First-principles data

[DFT (PBEsol)] Σ3 (111) symmetric tilt grain boundary about the [1-10] axis in CsCl-type RuAl, with Si substituting for Ru, segregant areal density 1.62 nm^-2 (remark: not checked against measurements): segregation energy at the most favorable site relative to the corresponding bulk RuAl site, negative if segregating = -1.41 eV